Calculated properties

| compound | symmetry | theory | remark | net spin moment [μB per atom] |
|---|---|---|---|---|
| orthorhombic NiSeO$_3$ | Pnma | DFT-HSE06 | not the ground state | 0.4 |
| cubic Au$_2$MnMg | Fm$\bar{3}$m | DFT-HSE06 | - | 1.1 |